Q: What does GGA-PBEsol give for a neutral indium self-interstitial in tetragonal Ag15InSn4 (space group P4/mmm) (40-atom cell)?
A: The density of states within about 0.4 eV of the Fermi energy is 0.311 states/eV per atom.

Q: What does HSE03 give for a neutral aluminum vacancy in trigonal La3AgAl3Ge2 (space group P31m) (27-atom cell)?
A: The density of states within about 0.4 eV of the Fermi energy is 0.396 states/eV per atom.

Task: estimate the HSE result for an antimony substitutional on arsenic in tetragonal Y2ScAs2 (space group P4/mbm) (1 in 12).
Answer: density of states within about 0.4 eV of the Fermi energy 0.585 states/eV per atom

Q: What does vdW-DF3-opt1 give for orthorhombic MgCd2Ga (space group Cmcm)?
A: The density of states within about 0.4 eV of the Fermi energy is 0.327 states/eV per atom.

Q: What does r²SCAN give for a zinc substitutional on copper in tetragonal MgPd9Cu2 (space group P4/mmm) (1 in 8)?
A: The density of states within about 0.4 eV of the Fermi energy is 0.831 states/eV per atom.

Task: estimate the r²SCAN result for a neutral silicon-on-chromium antisite in cubic VCrFeSi (space group F-43m) (32-atom cell) (remark: doubtful).
Answer: density of states within about 0.4 eV of the Fermi energy 0.517 states/eV per atom, spin polarization near the Fermi level -74.99 %, net spin magnetic moment per cell 4 μ_B and max. atomic spin moment ms 0.884 μ_B

Q: What does r²SCAN+D3(BJ) give for a neutral silver vacancy (site 4 of 4) in tetragonal AgAl (space group I4mm) (24-atom cell)?
A: The density of states within about 0.4 eV of the Fermi energy is 0.351 states/eV per atom.

Q: What does HSE give for a neutral copper-on-gallium antisite (site 3 of 3) in tetragonal Sr2IrCu3Ga4 (space group P-4m2) (30-atom cell)?
A: The density of states within about 0.4 eV of the Fermi energy is 0.388 states/eV per atom.